compound  symmetry  case  functional  remark  result
zinc metasilicate (ZnSiO$_{3}$)  Ibam  Se$_{\mathrm{O}}$ (site 1 of 3), 1/24 substitution  hybrid DFT (HSE06)  -  substitution energy 3.58 eV
HfVCo$_{4}$  F$\bar{4}$3m  Sc$_{\mathrm{Hf}}$, 1/4 substitution  OFR2  doubtful  net spin moment of the cell 20.24 μB
Sc$_{3}$AsTe$_{2}$  C2/c  -  TM  -  density of states within about 0.4 eV of the Fermi level 0.547 states/eV per atom
FeIr$_{2}$  P$\bar{3}$m1  Co$_{\mathrm{Fe}}$, 1/9 substitution  DFT (r2SCAN)  -  lattice constant a 2.699 Å; lattice constant c 6.461 Å; mean distance from the doped site to its 12 nearest neighbours 2.629 Å; change in volume per atom -0.191 %